We ran DD-r²SCANH with spin-orbit coupling on Li2In2SiS6 (Cc) and found that its calculated E_gap is 3.94 eV. Experiment gives Li2In2SiS6 (Cc) a band gap of 3.61 eV.
When BaCa₂Y₆O₁₂ (P-6) is calculated with DD-r²SCANH with spin-orbit coupling, the calculated E_gap is 5.71 eV.
When Sr₃Al₂O₆ (I4/mmm) is calculated with DD-RSH-CAM with spin-orbit coupling, the calculated E_gap is 5.29 eV. In experiments on Sr3Al2O6 (Pa-3), the band gap is 6.3 eV.
We ran r²SCAN+rVV10 on RbCaBrCl₂ (P4mm) and found that its calculated E_gap is 5.32 eV.